Formula & Space group & System & Functional & Remark & Result \\
\hline
TiN(100) grown on CoAl$_2$O$_4$(100) & - & - & r2SCAN+rVV10 & - & shortest distance across 1.83 Å; interface dipole -2.27 eV \\
Pm-3n V3Si(100) on Fm-3m Au(100) & - & - & r2SCAN+rVV10 & - & work of separation 3.48 J/m²; shortest distance across 2.56 Å; contact potential -1.48 eV \\
Pd(111)/ε-GaSe(0001) interface, lattice match 2 & - & - & r2SCAN+rVV10 with HSE06 band edges & this method failed a lab check: a barrier's change between two metals on one substrate & electron barrier 0.925 eV; hole barrier 0.856 eV \\
Mo$_2$N(001)/ZnSe(110) interface & - & - & r2SCAN+rVV10 with HSE06 band edges & this method failed a lab check: a barrier's change between two metals on one substrate & electron barrier 0.784 eV; hole barrier 1.56 eV \\
In0.25Ga0.75As0.625Sb0.375/In0.4375Al0.5625As on InP(001) & - & - & HSE06+SOC & - & electron barrier from the first layer into the second 0.331 eV; hole barrier from the first layer into the second 0.701 eV; calculated first layer's gap 0.496 eV; calculated second layer's gap 1.53 eV \\
LaLuO$_3$(100) grown on AlGaAs$_2$(112) [zincblende (110)] & - & - & r2SCAN+rVV10 & - & work of separation 1.72 J/m²; shortest distance across 1.77 Å; interface dipole -1.32 eV \\
CdTe(100) grown on LaOBr(001) & - & - & r2SCAN+rVV10 & - & work of separation 0.186 J/m²; shortest distance across 3.34 Å; interface dipole 0.426 eV \\
RuAl(110)/GdAlO$_3$(100) interface & - & - & r2SCAN+rVV10 with HSE06 band edges & this method failed a lab check: a barrier's change between two metals on one substrate; 4f levels left out & electron barrier 2.75 eV; hole barrier 4.09 eV \\
GaAl$_2$N$_3$ & Cm & - & derived from HSE06 and from an estimate of the branch point (r2SCAN+rVV10) & - & shifted height of the branch point above the conduction-band bottom -1.827 eV \\
Li$_2$S(110) grown on AlP(110) & - & - & r2SCAN+rVV10 & - & work of separation 1.56 J/m²; shortest distance across 2.38 Å; interface dipole -1.69 eV \\
TiSi$_2$(010) (Cmcm)/Zr$_3$GeO$_8$(001) interface & - & - & r2SCAN+rVV10 with HSE06 band edges & this method failed a lab check: a barrier's change between two metals on one substrate & electron barrier 0.912 eV; hole barrier 4.80 eV \\
P-3m1 MgCl2(0001) on P-3m1 CaMg2Sb2(0001) & - & - & r2SCAN+rVV10 with HSE06 band edges & - & valence offset (film less substrate) -5.55 eV; conduction offset (film less substrate) 0.278 eV \\
P21/c La2SiO5(010) on Fdd2 Au2O3(100) & - & - & r2SCAN+rVV10 with HSE06 band edges & - & valence offset (film less substrate) -0.273 eV; conduction offset (film less substrate) 3.47 eV \\
MgSe/ZnTe heterojunction, coherently strained to (001)-oriented ZnS$_{0.25}$Te$_{0.75}$ & - & - & HSE06+SOC & - & electron barrier from the first layer into the second 0.439 eV; hole barrier from the first layer into the second -1.94 eV; calculated first layer's gap 3.52 eV; calculated second layer's gap 2.02 eV \\
NbSi$_2$(0001) grown on Ru(0001) & - & - & r2SCAN+rVV10 & - & work of separation 5.50 J/m²; shortest distance across 2.36 Å; contact potential -1.18 eV \\
CoAl on top of InGaP$_2$(110) & - & - & r2SCAN with HSE06 band edges & this method failed a lab check: a barrier's change between two contacts on one III–V crystal; this method failed a lab check: a barrier's change between two nitrides or other such compounds on Si or Ge & electron barrier 0.663 eV; hole barrier 1.07 eV \\
ZrNiGa & P$\bar{6}$2m & partner: Cu(001) & a learned potential, on a structure that it relaxed and DFT didn't & - & work of adhesion to Cu(001) by a learned potential, on a structure that it relaxed and DFT didn't 3.63 J/m² \\
CrB$_4$(100) grown on Cu(110), lattice match 4 & - & - & r2SCAN+rVV10 & - & shortest distance across 2.07 Å \\
cubic La(100)/Ba$_2$PdF$_6$(100) interface & - & - & r2SCAN+rVV10 with HSE06 band edges & this method failed a lab check: a barrier's change between two metals on one substrate & electron barrier 0.600 eV; hole barrier 3.42 eV \\
FePt(001)/BeTe(110) interface & - & - & r2SCAN+rVV10 with HSE06 band edges & this method failed a lab check: a barrier's change between two metals on one substrate & electron barrier 1.35 eV; hole barrier 1.03 eV \\
aluminum containing dissolved barium at 600 kelvin & - & - & r²SCAN & - & free energy of segregation to grain boundaries -2.36 eV; segregation energy at the deepest site -3.55 eV; volume added per dissolved atom 32.8 Å³ \\
monolayer WSi$_2$N$_4$ stacked on monolayer WSe$_2$ & - & - & r2SCAN+rVV10 & - & binding energy 19.3 meV/Å²; spacing 3.38 Å; interface dipole -0.141 eV \\
Tl & P63/mmc & - & r²SCAN & - & work of adhesion to Al(111) by r2SCAN 0.69 J/m² \\
cubic TaN(100) grown on WS$_2$(0001) & - & - & r2SCAN+rVV10 & this method failed a lab check: work of separation & work of separation 0.827 J/m² \\